Computed values

MgZr2Mo [P4/mmm] by PET-MAD-S 1.6 (machine-learned potential) -> volume 21.1 Å³ per atom
SnPbAs$_{2}$ [R3m], in the unit cell of SnSbAs$_{2}$ by HSE06 -> density of states within about 0.2 eV of the Fermi level 0.414 states/eV per atom, mean Fermi velocity 7.516 10⁵ m/s
LiSb$_{3}$O$_{4}$Cl$_{2}$ [Amm2] by HSE06 -> lattice constant a 5.282 Å, lattice constant b 5.291 Å, lattice constant c 11.82 Å, density 5.096 g/cm³, mean distance to the nearest neighbour 2.313 Å
HfTi2Ni4Sb4 [Ama2] by PET-OMat-S (machine-learned potential) -> formation energy -0.54 eV per atom
Mg$_{4}$GaSn$_{5}$ [P4/mmm] by r2SCAN -> formation energy -0.01 eV per atom
ordered Mg$_{0.5}$Cd$_{0.5}$S [P$\bar{4}$m2] by r2SCAN -> hole mass (harmonic mean over directions) 0.608 m_e, shear modulus (Hill average) 18.93 GPa, Young's modulus (Hill average) 51.46 GPa, elastic constant C11 92.89 GPa, elastic constant C12 36.56 GPa
Ti2FeCo2 [Immm], +2% uniaxial strain along [001] by EAM (force field) -> volume 14.3 Å³ per atom
NbCo$_{4}$Al$_{3}$ [I4/mmm] by PBEsol -> volume 12.0 Å³ per atom
TiWNi$_{2}$Si$_{2}$ [P2$_{1}$/m] by PBEsol -> formation energy -0.68 eV per atom
Ru$_{5}$Co$_{2}$ [C2/m], FM configuration by AM05 -> volume 12.6 Å³ per atom
ordered ZnS$_{0.5}$Se$_{0.5}$ [P3m1] by PBEsol+SOC -> hole mass (harmonic mean over directions) 0.302 m_e
Cr$_{2}$Ir [Cmcm], (001) in-plane biaxial strain of -1.5% by PBEsol -> energy relative to the unstrained cell 5.427 meV/atom, mean in-plane stress, positive in tension -4.489 GPa
Cd$_{3}$PCl$_{3}$ [Pm], in the unit cell of Cd$_{3}$AsCl$_{3}$ by PET-OMat-S (machine-learned potential) -> bulk modulus 17 GPa
Ge2Sn3ZnO6 [P4mm], at 0.5 GPa by r2SCAN -> hole mass (harmonic mean over directions) 1.285 m_e
vacancy-ordered double perovskite Cs2SnBr6 [Fm-3m] by PBEsol -> volume 35.0 Å³ per atom
HgN$_{6}$ [P2$_{1}$/c], (100) in-plane biaxial strain of -0.75% by rev-vdW-DF2 -> calculated band gap 2.44 eV
In3Al2PSb4 [C2], +3% biaxial strain in the (001) plane by r2SCAN50 -> calculated band gap 2.68 eV
BaCaSbH [P63mc] by LAK -> volume 33.9 Å³ per atom
YIrAl$_{6}$ [P4/mmm] by SevenNet-0 (machine-learned potential) -> volume 19.0 Å³ per atom
CuAgGeS$_{3}$ [Cm], (001) in-plane biaxial strain of -2.25% by r2SCAN -> energy relative to the unstrained cell 5.567 meV/atom, mean in-plane stress, positive in tension -1.898 GPa
Cr$_{4}$AgZnTe$_{8}$ [F$\bar{4}$3m] by PET-OMat-S (machine-learned potential) -> longitudinal speed of sound in a polycrystal 3.433 km/s, transverse speed of sound in a polycrystal 1.612 km/s, elastic Debye temperature 180.2 K
LiBa2AuAs2 [P-6m2] by r2SCAN -> lowest optical phonon at the zone centre (negative if imaginary) 63.93 cm⁻¹
Ba$_{3}$RhC$_{3}$N$_{3}$ [P6$_{3}$/m], uniaxial strain ε = +0.8% along [11$\bar{2}$0] by r2SCAN -> hole mass (harmonic mean over directions) 1.431 m_e, energy relative to the unstrained cell 0.223 meV/atom, uniaxial stress, positive in tension 0.485 GPa
CaPb2Te2Se [Immm] by r2SCAN -> calculated smallest direct gap 1.511 eV